* NiIr<sub>3</sub> in Pm-3m: WC (remark: doubtful: it includes the strain energy of another functional's geometry) enthalpy of mixing ΔH<sub>mix</sub> with respect to pure Fm-3m iridium and Fm-3m nickel 101.6 meV/atom